Computed values

## amorphous Al$_2$O$_3$ surface at a coverage of 7.2 F atoms per nm², P atom (bonded to 3 H, and to Al of the surface) of intact adsorbed PH3, adsorbate coverage of 0.90 per nm²
PBEsol ΔSCF on r²SCAN+rVV10 geometries results
remark: not checked against measurements; one small patch, and a learned potential made the glass; the surface is metastable, as it has a lower form
P 2p3/2 chemical shift referenced to the phosphorus atom bonded to 3 H in the free PH$_3$ molecule: 1.28 eV

## bare Rh(111), P atom (bonded to 3 H, and to Rh of the surface) of intact adsorbed PH3, coverage 1.01 per nm²
RPBE ΔSCF on r²SCAN+rVV10 geometries results
remark: not checked against measurements; at best metastable, as a reacted form is lower
phosphorus 2p3/2 core-electron binding energy shift (ΔCEBE) from P bonded to 3 H in gaseous PH$_3$, after addition of the work function of the surface without adsorbate: -1.38 eV

## Ru(0001) with one fcc-bound H atom per top-layer Ru atom, P atom (bonded to 3 H, and to Ru of the surface) of intact adsorbed PH3, adsorbate coverage of 0.99 per nm²
PBEsol ΔSCF on r²SCAN+rVV10 geometries results
remark: not checked against measurements
phosphorus 2p3/2 core-electron binding energy shift (ΔCEBE) from P bonded to 3 H in gaseous PH$_3$, after addition of the work function of the surface without adsorbate: -1.01 eV

## clean C54 TiSi$_2$(001) surface, P atom (bonded to 3 H, and to Ti of the surface) of intact adsorbed PH3, adsorbate coverage of 0.64 per nm²
RPBE ΔSCF on r²SCAN+rVV10 geometries results
remark: not checked against measurements; the thin slab distorts; the surface is metastable, as it has a lower form; at best metastable, as a reacted form is lower
phosphorus 2p3/2 core-electron binding energy shift (ΔCEBE) from P bonded to 3 H in gaseous PH$_3$, after addition of the work function of the surface without adsorbate: -2.33 eV

## pristine Mo(110), P atom (bonded to 4 Mo of the surface) of reacted PH3 (split into P (on Mo) and 3 × H (on Mo)), adsorbate coverage of 0.89 per nm²
PBEsol ΔSCF on r²SCAN+rVV10 geometries results
remark: not checked against measurements; other products may be lower
phosphorus 2p3/2 core-electron binding energy shift (ΔCEBE) from P bonded to 3 H in gaseous PH$_3$, after addition of the work function of the surface without adsorbate: -4.07 eV

## (2×2)-O_fcc/Ir(111) at θ_O = 0.25, P atom (bonded to 3 H, and to Ir of the surface) of intact adsorbed PH3, adsorbate coverage of 0.98 per nm²
r²SCAN ΔSCF on r²SCAN+rVV10 geometries results
remark: not checked against measurements; at best metastable, as a reacted form is lower
phosphorus 2p3/2 core-electron binding energy shift (ΔCEBE) from P bonded to 3 H in gaseous PH$_3$, after addition of the work function of the surface without adsorbate: -0.66 eV
initial-state P 2p3/2 binding energy shift (vs. P bound to 3 H in gaseous PH$_3$, work function of the adsorbate-free surface added): 2.45 eV
relaxation contribution to the P 2p3/2 chemical shift relative to P bonded to 3 H in the free PH$_3$ molecule, after addition of the adsorbate-free substrate's work function: -3.11 eV

## pristine Cu(111), P atom (in Cl2OP; bonded to O and 2 Cl, and to Cu of the surface) of reacted POCl3 (split into Cl2OP (on Cu) and Cl (on Cu)), adsorbate coverage of 1.14 per nm²
PBEsol ΔSCF on r²SCAN+rVV10 geometries results
remark: not checked against measurements; other products may be lower
P 2p3/2 XPS chemical shift with respect to P bound to O and 3 Cl in gas-phase POCl$_3$, aligned to the vacuum level by adding the adsorbate-free surface's work function: -4.08 eV

## bare (0001) β-Si$_3$N$_4$, P atom (bonded to 3 H, and to Si of the surface) of intact adsorbed PH3, adsorbate coverage of 0.67 per nm²
r²SCAN ΔSCF on r²SCAN+rVV10 geometries results
remark: not checked against measurements; the surface is metastable, as it has a lower form; at best metastable, as a reacted form is lower
P 2p3/2 chemical shift referenced to the phosphorus atom bonded to 3 H in the free PH$_3$ molecule: 0.54 eV
initial-state contribution to the P 2p3/2 core-level shift relative to P bonded to 3 H in gas-phase PH$_3$: 2.47 eV
final-state component ΔE$_{final}$ of the P 2p3/2 shift from P bonded to 3 H in PH$_3$ gas: -1.93 eV

## α-cristobalite SiO2(101) with 4.9 single silanols per nm², P atom (bonded to 5 F, and to O of the surface) of intact adsorbed PF5, coverage 0.61 per nm²
PBEsol ΔSCF on r²SCAN+rVV10 geometries results
remark: not checked against measurements; at best metastable, as a reacted form is lower
P 2p3/2 chemical shift referenced to the phosphorus atom bonded to 5 F in the free PF$_5$ molecule: -1.91 eV

## hydroxylated m-HfO$_2$($\bar{1}$11) slab with 2.3 singly coordinated and 2.3 bridge-bonded OH groups per nm² of surface, P atom (bonded to 3 O and C) of intact adsorbed BuPO3H2, adsorbate coverage of 0.76 per nm²
r²SCAN ΔSCF on r²SCAN+rVV10 geometries results
remark: not checked against measurements; at best metastable, as a reacted form is lower
core-level P 2p3/2 binding-energy shift (relative to P bonded to 3 O and C in gaseous BuPO3H2): -0.72 eV
initial-state part of the P 2p3/2 shift (relative to P bonded to 3 O and C in gaseous BuPO3H2): 0.52 eV
final-state (screening) part of the P 2p3/2 shift (relative to P bonded to 3 O and C in gaseous BuPO3H2): -1.24 eV